DFT results

At the PET-OMat-S (machine-learned potential) level, RuCu8 (I4/mmm) shows an elastic constant C44 of 86.31 GPa, a Poisson's ratio (Hill average) of 0.355, a longitudinal speed of sound in a polycrystal of 4.870 km/s, a transverse speed of sound in a polycrystal of 2.310 km/s and an elastic Debye temperature of 336.6 K.